Computed values

ωB97X-D3(BJ) run on gas-phase reaction Al(CH3)3 + SiH(OSiH3)3 → Al(Si(OSiH3)3)(CH3)2 + CH4, second reactant: a molecular model of a hydride; surface modeled: silica (remark: the new group bends back onto the metal, which a surface may not allow) finished: length of the new aluminum–silicon bond in the first reaction product = 2.45 Å, Mayer bond index for the Al-Si bond formed in the first product = 0.83, Al Hirshfeld charge (first product) = 0.43 e
rev-vdW-DF2 run on solid W(C13H28N3)(NtBu)2Cl (C13H28N3 has SMILES CC(C)N=C([N-]C(C)C)N(C(C)C)C(C)C), molecular crystal, space group P-1, 2 formula units per primitive cell finished: density = 1.456 g/cm³
HSE06 on r²SCAN geometries run on amorphous In2O3, In atom (bonded to 6 O; 3.91 Å from the defect) at an O vacancy (charge +2; the missing O was bonded to 3 In; nearest metals In at 2.1 Å, In at 2.1 Å, In at 2.3 Å, In at 3.5 Å and In at 3.6 Å) (remark: such values missed their lab check, which had only other elements; a learned potential made the glass; includes a lasting rearrangement of the glass) finished: ¹¹⁵In nuclear quadrupole coupling constant (C_Q) = 224 MHz
r²SCAN+rVV10 run on AlMe2Cl adsorbed on bare α-quartz SiO2(0001), closed by siloxane bridges, coverage 0.70 per nm², intact finished: E_def(surface) = 0.12 eV, deformation energy of the adsorbate = 0.16 eV, adsorbate-surface interaction energy E_int at the adsorbed geometry = -0.88 eV, adsorption energy contribution from nonlocal vdW correlation = -0.31 eV
r²SCAN+rVV10//rev-vdW-DF2 run on SiCl/Mo(110), supercell area of 1.12 nm² (remark: the surface itself rearranges; at best metastable in rev-vdW-DF2; a forced packing, past saturation) finished: adsorbate formation energy, averaged over all adsorbates at 14.3/nm², with respect to SiH₄(g), HCl(g) and H₂(g) = -0.79 eV
r²SCAN+rVV10 run on WF₆ on clean NiAl(110), intact molecule, surface coverage 1.08 nm^-2 (remark: partly dissociated, with a bond stretched by over 18%; at best metastable, as a reacted form is lower in r2SCAN+rVV10) finished: Bader net charge on the adsorbed molecule or its fragments = -2.00 e, adsorbate-induced work-function shift, Δφ = 0.78 eV, size of the Hirshfeld-partitioned spin moment on the adsorbed species = 0.77 μB
HSE06 on r²SCAN+rVV10 geometries run on NbOI₂-type NbOBr₂ monolayer, at -2% strain along the halogen-bridged axis with the other axis held, relaxed from a polar start (remark: not checked against measurements) finished: calculated energy gap = 1.88 eV
rev-vdW-DF2 on r²SCAN+rVV10 geometries run on single Ru atom on freestanding 1T-HfSe₂ monolayer with two Se vacancies at nearest sites on opposite faces (remark: the same calculation in r2SCAN+rVV10 missed its lab check; the empty opening is metastable) finished: binding energy at the most stable site, relative to the free atom (positive = bound) = 7.03 eV, transition-state energy for penetration relative to the free atom = -5.80 eV, energy at the most stable site relative to an adatom on the pristine sheet = -2.17 eV, energy difference between the penetration transition state and an adatom on the pristine sheet, positive if the transition state is higher = -0.94 eV
r²SCAN+rVV10 run on H-covered Ge(001)-2×1, with its top layer of Si, band of the rock of SiH2 bonded to two Ge (2 modes per cell) at the reacting site before the step H* + H* → H2(g) (with both atoms from the first of two neighbouring top atoms that aren't dimerised (SiH-H and SiH-H); each site atom also has an outer H), 2.6 nm² surface cell finished: intensity-weighted mean harmonic frequency = 367 1/cm, harmonic band position after H → D exchange = 292 1/cm
HSE06 run on wurtzite AlN (P6₃mc), N_Al defect, net spin moment: 0 μB for charge 0, 1 μB for charge -1, metastable defect configuration for charge -1 (remark: a lower electronic state was found; such energies were too low in their lab check) finished: vertical luminescence energy for conduction-band electron capture, initial defect charge 0 = 0.13 eV, vertical optical transition energy for electron ionization at q = -1 = 3.89 eV, photon energy of vertical emission on hole capture at charge -1, if radiative = 1.70 eV, vertical photoionization energy for hole emission from charge state 0 = 5.47 eV
PBEsol (partly with r²SCAN force constants) + T-matrix and Boltzmann transport run on cubic InP (F4̄3m), vacant In lattice site, -3 charge state, 1 × 10²⁰ defects per cm³, excluding phonon scattering by free carriers (remark: the same calculation in r2SCAN missed its lab check on dopants that give free carriers; the defect's scattering is probably a little low; the change in the bonds probably reaches beyond the atoms calculated; from a small supercell, whose images affect the defect strongly; a lower structure may have been missed; this charge state may not be the stable one) finished: average rate of phonon scattering by defects at 0.5 THz = 0.53 ns⁻¹, average rate of phonon scattering by defects at 1 THz = 12 ns⁻¹, average rate of phonon scattering by defects at 1.5 THz = 62 ns⁻¹, average rate of phonon scattering by defects at 2 THz = 110 ns⁻¹, average rate of phonon scattering by defects at 3 THz = 460 ns⁻¹
RPBE on rescaled rev-vdW-DF2 geometries run on N in place of one Cu atom 3.5 Å below the Al-terminated θ-CuAl2(001) surface, N relaxes off the site (remark: the same calculation in rev-vdW-DF2 missed its lab check on pure metals; metastable, as the impurity lies lower away from the site) finished: substitutional impurity formation energy (μ_N set by gaseous NH₃ minus 3/2 H₂, μ_Cu by bulk solid Cu) = 1.60 eV
transition-state theory on optB88-vdW//r²SCAN+rVV10 run on Cl-passivated Si(100)-2×1 with each dimer atom bonded to one Cl, reaction SiH3Me → SiH2Me* + H* (opening one of the surface's Si-Si bonds; SiH3Me = methylsilane), 1.18 nm² slab cell, gas phase at 10 Pa (remark: r2SCAN+rVV10 missed its lab check on sticking probabilities; a higher saddle may lie on the way; the product can fall back, so it assumes a further step that takes 1 s; with estimated vibrations) finished: log10(r_net / s⁻¹) per site at 150 °C, competing reactions neglected = -22.4, log10(r_net / s⁻¹) per site at 250 °C, competing reactions neglected = -19.3, log10(r_net / s⁻¹) per site at 350 °C, competing reactions neglected = -18.2, log10(r_net / s⁻¹) per site at 450 °C, competing reactions neglected = -17.5
r²SCAN+rVV10 run on tBuOH adsorbed on hydroxylated monoclinic ZrO2(-111), with 4.5 bridging OH per nm², coverage 0.75 per nm², intact (remark: a bond of the surface opens) finished: E_def(surface) = 0.54 eV, deformation energy of the adsorbate = 0.10 eV, adsorbate-surface interaction energy E_int at the adsorbed geometry = -2.00 eV, adsorption energy contribution from nonlocal vdW correlation = -0.33 eV
ωB97M-V//ωB97X-D3(BJ) run on the gas-phase dissociation Ru(CO)(PH3)⁻ → Ru(CO)⁻ + PH3 (remark: not checked against measurements; unsure, as CCSD(T) disagrees) finished: energy of dissociation at 0 K = 1.11 eV
HSE06 run on tetragonal (P42/nmc) Hf0.5Zr0.5O2 with Gd on 18.8% of the cation sites and compensating vacancies on 4.69% of the O sites, stress-free, one quasi-random Hf13Zr13Gd6O61 cell (remark: not checked against measurements; the tetragonal cell is distorted, and is tetragonal only on average; nearer to cubic than to tetragonal) finished: tr(ε_∞)/3 = 4.43
PBEsol on r²SCAN geometries run on Ru (P63/mmc), Ru migration by the vacancy mechanism, self-diffusion (remark: not checked against measurements) finished: barrier to long-range 3D migration = 2.41 eV
r²SCAN+rVV10 run on amorphous HfO2 with 6.7 OH per nm², inhibitor layer of pyridine (bound by pyridine → pyridine*), 1.19 nm² cell (remark: this method missed its lab check on layers' densities and losses; one more molecule would fit; one patch of a glass that a learned potential made; this layer may not form) finished: coverage-dependent reaction energy per added molecule (0.8 to 1.7 molecules per nm²) = -0.91 eV, coverage-dependent reaction energy per added molecule (1.7 to 2.5 molecules per nm²) = -0.67 eV
r2SCAN run on amorphous In-Ga-Zn oxide (In:Ga:Zn = 1:3:2), Zn atom (bonded to 5 O; 3.61 Å from the defect) at an O vacancy (charge +2; the missing O was bonded to 2 Ga and 1 Zn; nearest metals Ga at 2.3 Å, Zn at 2.7 Å, Ga at 3.2 Å, Ga at 3.4 Å and Zn at 3.5 Å) (remark: not checked against measurements; a learned potential made the glass; without the cell's charged background, about 0.2 eV higher per unit of positive charge; with the core hole its sign may differ) finished: Zn 1s BE shift (initial state only) vs. mean Zn BE of the defect-free film = -0.22 eV, Zn 1s binding energy shift in the initial-state approximation, relative to the same atom without the defect = -0.05 eV
r²SCAN+rVV10 run on adsorbed HBr on a bare α-Al₂O₃ (0001) surface, coverage 0.73 per nm², reacted: split into Br (on Al) and H (on O), 1 Br-H bond opened (remark: not checked against measurements) finished: reactive adsorption energy E_ads vs. gas-phase adsorbate (more negative = stronger binding) = -2.25 eV
ωB97M(2) with measured sublimation enthalpies and rev-vdW-DF2's formation energy of the solid run on reaction 9 Cu(P(CH3)3)Cp(g) + 13 [Al(CH3)2Cl]2(g) → Cu9Al4(s) + 9 AlCp(g) + 13 Al(CH3)Cl2(g) + 9 P(CH3)3(g) + 39 CH3(g) (remark: the same calculation in ωB97M-V missed its lab check) finished: ΔH_rxn(298 K) = 93.10 eV
transition-state theory on r²SCAN+rVV10 run on a single Cu adatom on one layer of pseudomorphic Pd on Cu(100) (remark: not checked against measurements; a lower route may have been missed; the adatom is partly embedded, or the surface buckles under it; probably depends on the cell's size; the added element's arrangement is assumed; the prefactor is assumed, and may be tenfold off) finished: single-path rate of place exchange between adatom and surface atom at 25 °C = 6e-06 s⁻¹, single-path rate of place exchange between adatom and surface atom at 100 °C = 0.023 s⁻¹, single-path rate of place exchange between adatom and surface atom at 250 °C = 270 s⁻¹, single-path rate of place exchange between adatom and surface atom at 400 °C = 49000 s⁻¹
r²SCAN+rVV10 run on supported Mo_4 cluster on bare β-phase Si₃N₄(0001), lowest-energy structure found, unreacted with the surface (remark: this method missed its lab check; an atom lies within the surface; the surface is metastable, as it has a lower form) finished: energy per atom to break the cluster up completely into isolated adatoms on the surface = -0.11 eV, energy required to detach a single atom from the cluster onto the bare surface as an isolated adatom = -0.56 eV, ΔE per atom relative to bulk metal = 0.99 eV, energy released per atom on forming the adsorbed cluster from free gas-phase atoms (positive if exothermic) = 5.00 eV, splitting energy into 2-atom + 2-atom adsorbed clusters = -0.72 eV
ωB97X-D3(BJ) run on the gas-phase abstraction Mo(N(CH3)2)4 + H → Mo(CH3NCH2)(N(CH3)2)3 + H2 finished: activation entropy at 298 K and 1 bar relative to the separated reactants on the doublet surface = -118.1 J/(mol K), ZPE correction to the doublet barrier height measured from the isolated reactants = 17.2 kJ/mol